Calculated properties

Within DFT-r2SCAN, the (11-1) surface plane of SrBa2TeO6 in C2/m, No. 12 (terminated by O over SrTeO2, from the bulk band edges) is found to have an ionization potential of 5.2 eV.
Within DFT-HSE06, S on O's site next to interstitial Li in monoclinic HfO2 in P21/c (remark: S_O–Li_i(+5) may not be converged; a level of S_O–Li_i may be missing) is found to have a net spin moment (charge +5) of 0 μB.